amorphous SiO2 with 4.1 OH per nm², Cl atom (in Cl3Ta; bonded to Ta; accepting an H bond from O; Cl-Ta 2.37 Å) of the adsorbed product of the step O-H* + O-TaCl4* → (O)2TaCl3* + HCl (earlier: TaCl5 binds at O-H and loses Cl as HCl), coverage 0.69 per nm²
functional: r2SCAN on r2SCAN+rVV10 geometries
remark: one small patch, and a learned potential made the glass; the surface is metastable, as it has a lower form; the product may have lower forms
Cl Bader charge (ground state): -0.59 e
Q_Bader of Cl (final state, incl. core-hole charge): 0.08 e
increase in the adsorbate's Bader electron population with the core hole (an overestimate of the charge transfer): 0.22

amorphous Al2O3 with 7.2 OH per nm², Cl atom (in CH3Cl2Si; bonded to Si; one of 2 alike) of reacted SiMeCl3 (split into CH3Cl2Si (on O) and Cl (with no bond to the surface)), coverage 0.90 per nm²
functional: r2SCAN on r2SCAN+rVV10 geometries
remark: one small patch, and a learned potential made the glass; the surface is metastable, as it has a lower form; other products may be lower
Cl Bader charge (ground state): -0.76 e
Q_Bader of Cl (final state, incl. core-hole charge): 0.04 e
increase in the adsorbate's Bader electron population with the core hole (an overestimate of the charge transfer): 0.10
initial-state Cl 2p3/2 CLS range over like atoms (max − min): 0.10 eV

Si(100)-(2×1), with one F on each dimer atom, Cl atom (in AlCl2; bonded to Al; Cl-Al 2.13 Å) of reacted AlCl3 (split into AlCl2F (with F from the slab, on F) and Cl (on Si)), coverage 0.85 per nm²
functional: r2SCAN on r2SCAN+rVV10 geometries
remark: other products may be lower
Cl Bader charge (ground state): -0.78 e
Q_Bader of Cl (final state, incl. core-hole charge): -0.01 e
increase in the adsorbate's Bader electron population with the core hole (an overestimate of the charge transfer): 0.16